When the layered Ruddlesden-Popper perovskite Ba3Zr2O7 ((001) film at -2% biaxial strain, space group Ccce, the ideal Ruddlesden-Popper cell's axes a ≤ b, single domain at 0 K and fixed strain) is calculated with r2SCAN+rVV10 with PBEsol's Born charges and ε∞ (remark: not checked against measurements), the out-of-plane dielectric constant between fields of ±1 MV/cm is 26.3, the out-of-plane induced polarization at 1 MV/cm is 2.24 μC cm⁻² and the volumetric energy storage density (ESD) at 1 MV/cm applied across the film thickness is 1.12 J/cm³.

When CaTiO3 crystallized in a perovskite lattice ((001) film clamped to the lattice of SrRuO3, space group Pmn21, pseudocubic axes a ≤ b, single domain at 0 K and fixed strain) is calculated with LDA (remark: the same calculation in r2SCAN+rVV10 missed its lab check; the cell is polar, so this may be a frozen ferroelectric's response; r2SCAN+rVV10 overestimates undoped CaTiO3's permittivity), the out-of-plane dielectric constant between fields of ±1 MV/cm is 59.9, the out-of-plane induced polarization at 1 MV/cm is 5.21 μC cm⁻² and the volumetric energy storage density (ESD) at 1 MV/cm applied across the film thickness is 2.58 J/cm³.

We ran PBEsol on rutile TiO2 with 1 Al for Ti and 1 interstitial H in 8 formula units (lowest arrangement found, (110) film at 0% biaxial strain, space group P1, the ideal rutile cell's axes a ≤ b, single domain at 0 K and fixed strain) (remark: the same calculation in r2SCAN+rVV10 missed its lab check; seems to include a switch that may be irreversible; the cell is polar, so this may be a frozen ferroelectric's response; undoped rutile TiO2 comes out much too soft) and found that its out-of-plane dielectric constant between fields of ±1 MV/cm is 151, its electric-field-induced polarisation at 1 MV/cm along the stiffer of the two film-normal directions is 6.89 μC cm⁻² and its electrostatic energy density stored at 1 MV/cm in the dielectrically stiffer direction along the film normal is 3.25 J/cm³.

When TiO2:Y,Sb (rutile, 1 Y_Ti + 1 Sb_Ti in 8 f.u.) (lowest arrangement found, stress-free, space group C2/m, the ideal rutile cell's axes a ≤ b, single domain at 0 K and fixed strain) is calculated with PBEsol (remark: the same calculation in r2SCAN+rVV10 missed its lab check; functionals disagree on whether it's polar; undoped rutile TiO2 comes out much too soft), the c-axis relative permittivity between −1 and +1 MV/cm is 151, the electric-field-induced polarisation in the c direction at 1 MV/cm is 13.26 μC cm⁻² and the Wst (1 MV/cm, E ∥ c) is 5.99 J/cm³.

We ran LDA on rutile-type TiO2 with 2 substitutional Lu on the Ti sublattice and 1 vacancy on the O sublattice per 12-formula-unit cell (lowest arrangement found, stress-free, space group Pm, the ideal rutile cell's axes a ≤ b, single domain at 0 K and fixed strain) (remark: the same calculation in r2SCAN+rVV10 missed its lab check; the rutile cell can't hold a distortion that may lower it; the field probably drives it into or near another form; the cell is polar, so this may be a frozen ferroelectric's response; undoped rutile TiO2 comes out much too soft) and found that its c-axis relative permittivity between −1 and +1 MV/cm is 148, its polarization change ΔP from 0 to 1 MV/cm along the stiffer of the ±c directions is 5.05 μC cm⁻², its U_stored (1 MV/cm, E ∥ c, stiffer polarity) is 2.42 J/cm³, its field-induced polarization at 1 MV/cm along c (softer field polarity) is 20.91 μC cm⁻² and its electrostatic energy density stored under a field of 1 MV/cm applied in the softer sense of the c axis is 11.77 J/cm³.

We ran PBEsol on rutile-type TiO2 with 2 substitutional Al on the Ti sublattice and 1 vacancy on the O sublattice per 8-formula-unit cell (most energetically favorable configuration examined, (110) film with +1% biaxial misfit strain, symmetry Cm, ideal rutile parent-cell axes a ≤ b, constant-strain monodomain response at 0 K) (remark: the same calculation in r2SCAN+rVV10 missed its lab check; undoped rutile TiO2 comes out much too soft) and found that its out-of-plane dielectric constant between fields of ±1 MV/cm is 33.3, its electric-field-induced polarisation at 1 MV/cm along the stiffer of the two film-normal directions is 2.65 μC cm⁻² and its electrostatic energy density stored at 1 MV/cm in the dielectrically stiffer direction along the film normal is 1.30 J/cm³.

We ran PBEsol on KTaO3 crystallized in a perovskite lattice (pseudomorphic (001) layer, in-plane strain εxx = εyy = -1%, P4mm, pseudocubic axes b ≥ a, one domain, constant-strain conditions at 0 K) (remark: the same calculation in r2SCAN+rVV10 missed its lab check; functionals disagree on how polar it is; seems to include a switch that may be irreversible; the cell is polar, so this may be a frozen ferroelectric's response; the soft mode is very sensitive to the pseudopotentials) and found that its out-of-plane dielectric constant between fields of ±1 MV/cm is 233, its electric-field-induced polarisation at 1 MV/cm along the stiffer of the two film-normal directions is 5.26 μC cm⁻² and its electrostatic energy density stored at 1 MV/cm in the dielectrically stiffer direction along the film normal is 2.31 J/cm³.

When perovskite BaTiO3 with 2 Al for Ti and 1 O vacancy in 8 formula units (lowest arrangement found, stress-free, space group P4mm, pseudocubic axes a ≤ b ≤ c, single domain at 0 K and fixed strain) is calculated with LDA (remark: the same calculation in r2SCAN+rVV10 missed its lab check; the cell is polar, so this may be a frozen ferroelectric's response), the effective dielectric constant along the b axis over a ±1 MV/cm field range is 80.7, the P_ind along b at 1 MV/cm is 7.05 μC cm⁻² and the ESD at 1 MV/cm along b is 3.31 J/cm³.

We ran r2SCAN+rVV10 with PBEsol's Born charges and ε∞ on an anatase TiO2 supercell of 8 formula units with 2 Ti replaced by In and 1 O vacancy (lowest in energy of the arrangements tried, relaxed to σij = 0, P1 space group, ideal anatase frame with a ≤ b, one domain, fixed-strain response at 0 K) (remark: this method missed its lab check; the anatase cell is probably only metastable; the anatase cell is partly reconstructed) and found that its effective dielectric constant along the b axis over a ±1 MV/cm field range is 31.0, its electric-field-induced polarisation at 1 MV/cm along the stiffer of +b and −b is 2.60 μC cm⁻², its energy storage density at 1 MV/cm along b, in the stiffer direction is 1.28 J/cm³, its induced polarisation along the b axis at 1 MV/cm (softer polarity) is 2.72 μC cm⁻² and its charged energy density for a b-axis field of 1 MV/cm with the dielectrically softer polarity is 1.37 J/cm³.

When Ruddlesden-Popper Sr4Ti3O10 with 1 Zr for Ti in 2 formula units (stress-free, space group C2/m, the ideal Ruddlesden-Popper cell's axes a ≤ b, single domain at 0 K and fixed strain) is calculated with PBEsol (remark: the same calculation in r2SCAN+rVV10 missed its lab check), the effective dielectric constant along the b axis over a ±1 MV/cm field range is 140, the P_ind along b at 1 MV/cm is 12.30 μC cm⁻² and the ESD at 1 MV/cm along b is 4.79 J/cm³.

When perovskite SrTiO3 with 1 Ba for Sr in 4 formula units ((110) film clamped to the lattice of SrRuO3, space group Pmm2, pseudocubic axes a ≤ b, single domain at 0 K and fixed strain) is calculated with LDA (remark: the same calculation in r2SCAN+rVV10 missed its lab check; functionals give different space groups; for one orientation of the dopants; seems to include a switch that may be irreversible; the cell is polar, so this may be a frozen ferroelectric's response; omits the quantum motion that keeps real SrTiO3 non-polar), the out-of-plane dielectric constant between fields of ±1 MV/cm is 286, the electric-field-induced polarisation at 1 MV/cm along the stiffer of the two film-normal directions is 11.74 μC cm⁻² and the electrostatic energy density stored at 1 MV/cm in the dielectrically stiffer direction along the film normal is 4.80 J/cm³.

When rutile TiO2 ((111) film at -1% biaxial strain, space group C2/m, the ideal rutile cell's axes a ≤ b, single domain at 0 K and fixed strain) is calculated with PBEsol (remark: the same calculation in r2SCAN+rVV10 missed its lab check; its symmetry isn't settled; undoped rutile TiO2 comes out much too soft), the out-of-plane dielectric constant between fields of ±1 MV/cm is 318, the out-of-plane induced polarization at 1 MV/cm is 28.06 μC cm⁻² and the volumetric energy storage density (ESD) at 1 MV/cm applied across the film thickness is 9.47 J/cm³.